[RPBE] isolated Ir adatom at an Ge-alloyed A-type step edge on Ir(111) (Ge in alternate edge sites) (remark: the same calculation in r2SCAN+rVV10 missed its lab check on barriers; the adatom is metastable, as it's lower once it enters or rearranges the surface; it may sink or react before it hops; the added element's arrangement is assumed): migration barrier on the upper terrace, by hopping = 0.299 eV, energy barrier for hops parallel to the step, at its lower edge = 1.007 eV, energy barrier for an adatom at the upper step edge to hop down to the lower terrace = 0.076 eV, ΔE_ES for the hopping mechanism, E_TS(descent) − E_TS(terrace) = -0.343 eV, step-edge exchange barrier for downward transport, referenced to the adatom at the upper edge = 0.076 eV, Ehrlich-Schwoebel (ES) barrier, exchange mechanism, as descent saddle minus terrace saddle = -0.343 eV
[r2SCAN+rVV10] bare Ru(0001) surface, reaction MoOF4 → MoF4* + O*, 1.01 nm² surface unit cell (remark: this method missed its lab check on barriers; a lower path may exist; a structure isn't fully relaxed; an unconfirmed saddle; the adsorbed molecule has a nearly broken bond): surface reaction barrier starting from the adsorbed state = 0.40 eV
[r2SCAN + T-matrix and Boltzmann transport] monoclinic HfO2, point defect F(O), O site with CN = 3, q = -1, defect conc. 1E20/cm3, T = 300 K, relaxation-time approx., excl. free-carrier scattering (remark: this method missed its lab check on dopants that give free carriers; the defect's scattering is probably a little low; the change in the bonds probably reaches beyond the atoms calculated; the host's anharmonic force constants fit less well than usual; sensitive to a small gap between the defect's levels): vibrational frequency below which modes carry 50% of the phonon heat flux = 2.1 THz, phonon mean free path (MFP) at which cumulative κ reaches 50% of the total = 42 nm
[ωB97M-V on a saddle from the learned potential OrbMol-v2] gas-phase oxidative addition MoCp(CO)(NO) + H2 → MoH2Cp(CO)(NO) (remark: not checked against measurements; DFT didn't confirm this saddle): electronic energy of the transition state for step 1 of 2 on the singlet pathway relative to the separated reactants = -3.2 kJ mol⁻¹, electronic energy of the transition state for step 2 of 2 on the singlet pathway relative to the separated reactants = -111.6 kJ mol⁻¹
[r2SCAN+rVV10] Si0.5Ge0.5(100)-(2×1), with one F on each dimer atom, etch step (*Ge)2(*GeF)SiF + HF(g) → (*Ge)(*GeF)SiF2 + *GeH (HF breaking the Si-Ge back bond), at the Si that starts bonded to F at 1.59, Ge at 2.38, Ge at 2.38 and Ge at 2.46 Å, whose 2.38 Å bond breaks, 1.22 nm² cell (remark: one random arrangement of the alloy): dipole change Δμ per cell along the outward surface normal (TS minus starting surface) = 0.11 e Å, TS Hirshfeld charge (reacting Ge atom) = -0.07 e, TS Hirshfeld charge (reacting Si atom) = 0.28 e, TS Hirshfeld charge (reacting F atom) = -0.03 e, TS Hirshfeld charge (reacting H atom) = 0.11 e, out-of-plane dipole change per cell with the reaction products still adsorbed (relative to the surface before reaction, positive outwards) = 0.01 e Å
[PBEsol + Boltzmann transport with a constant mean free path] C15 YIr2 [Fd-3m, #227], crystal structure from r2SCAN (remark: not checked against measurements): three-axis-averaged transverse orbital Δρ/ρ(0) at Bℓ = 100 T nm (ℓ the mean free path) = 4.8 %, three-axis-averaged transverse orbital Δρ/ρ(0) at Bℓ = 1000 T nm (ℓ the mean free path) = 94 %, longitudinal orbital magnetoresistance Δρ/ρ at Bℓ = 100 T nm, averaged over three axes = 1.3 %, longitudinal orbital magnetoresistance Δρ/ρ at Bℓ = 1000 T nm, averaged over three axes = 17 %
[transition-state theory on optB88-vdW//r2SCAN+rVV10] a-SiO2 slab with 4.1 surface OH per nm², reaction C2H5O* + H* → EtOH at a full inhibitor layer of ethanol (bound by EtOH + OH* → C2H5O* + H2O; 3.4 per nm²), 1.45 nm² surface unit cell (remark: r2SCAN+rVV10 missed its lab check on layers' densities and losses; a lower path may exist; one patch of a glass that a learned potential made; the adsorbed product is no minimum; the loss may only thin the layer; the products lie above the transition state; the slab has a lower form): log10(r_net / s⁻¹) per site at 150 °C, competing reactions neglected = -8.2, log10(r_net / s⁻¹) per site at 250 °C, competing reactions neglected = -3.4, log10(r_net / s⁻¹) per site at 350 °C, competing reactions neglected = -0.2, log10(r_net / s⁻¹) per site at 450 °C, competing reactions neglected = 1.8
[r2SCAN+rVV10 on rev-vdW-DF2 geometries] bare TiN(100), ordered monolayer of the sulfonic acid C12H26O3S (R-SO3H → RSO3* + ½ H2, R = dodecyl), 3.74 molecules per nm², 1 per cell (remark: not checked against measurements): grafting energy per molecule from the vapour onto the ungrafted surface (favourable when negative) = -3.87 eV, work function Φ of the uncoated substrate = 2.80 eV
[r2SCAN+rVV10] bare NiAl(110), O atom (in CO; bonded to C) of reacted Cr(CO)6 (split into C5CrO5 (on Al and Ni) and CO (on Ni)), coverage 1.08 per nm² (remark: other products may be lower): bond distance R(O–C) = 1.15 Å, height above the topmost non-hydrogen atom of the adsorbate-free surface = 2.9 Å
[harmonic transition-state theory on optB88-vdW//rev-vdW-DF2] elementary step Al(CH3)3Cl* → Al(CH3)3* + Cl* at the Al/Co-terminated (110) surface of CoAl (remark: the same calculation in rev-vdW-DF2 missed its lab check on barriers; the barrier may be too low, as DFT didn't follow the whole path): log10 of the forward rate constant in s⁻¹ at 200 °C = 11.7, log10 of the forward rate constant in s⁻¹ at 300 °C = 11.9, log10 of the forward rate constant in s⁻¹ at 400 °C = 12.1, log10 k_b (s⁻¹ per site, unit coverages) at 300 °C = 9.4
[ωB97M-V//ωB97X-D3(BJ)] polar dissociation of an isolated MnH(CO)5 molecule to Mn(CO)5⁺ and H⁻ by electron impact (remark: not checked against measurements; far from the other functionals): thermodynamic threshold energy at 0 K = 9.20 eV
[HSE06 on r2SCAN+rVV10 geometries] m-ZrO2 (space group P21/c) with substitutional Y at 6.25% and Ce at 3.12% of cation sites plus charge-compensating vacancies at 1.56% of O sites, unstressed, disorder represented by a single Zr29Y2CeO63 quasirandom cell (remark: not checked against measurements): ΔE relative to the polar Pca2_1 phase = -41.9 meV per formula unit